Simulation summary

Formula	Symmetry	Theory	Result
Ag1 Ca1 La1 S3	Cmcm, orthorhombic	DFT (r2SCAN)	electron mass (along a) 0.65 m_e; electron mass (along c) 1.7 m_e; electron mass (along b) 2.4 m_e
Li1 Mn2 O6 Ti1	P1, triclinic	r2SCAN+U	electron density of states mass 1.4 m_e; effective density of conduction states at 300 K 4.3e+19 per cm³; distance to the next conduction band of its spin 1.09 eV; distance to the conduction bottom of the other spin 1.71 eV; hole mass 1.0 m_e; hole density of states mass 0.80 m_e